With r²SCAN+rVV10, we obtain for NiAl (110) on BeAl₂O₄ (100) (remark: this method failed a lab check: a work of adhesion's change between two substrates) a work of separation of 1.40 J/m², a work of adhesion (at most twice the metal's surface energy) of 1.40 J/m² and a contact angle of 107 degrees.